Calculated properties

amorphous Si$_{36}$N$_{22}$C$_{28}$H$_{54}$ (SiCN:H, [H] = 39 at.%), reaction Si-CH3 + CH3OH → Si-OCH3 + CH4 of one molecule with one Si-CH3 bond, attack at Si bearing 1 H, 2 N and 1 C, on one 1.86 Å bond picked for its low-lying product, the leaving C linked to 3 H and 1 Si at 105°, 107° and 120° to the bond; r2SCAN on r2SCAN+rVV10 geometries (remark: not checked against measurements; the glass is a bond-switching model); relative energy ΔE of the reactant complex (free gas + empty glass = 0) -0.03 eV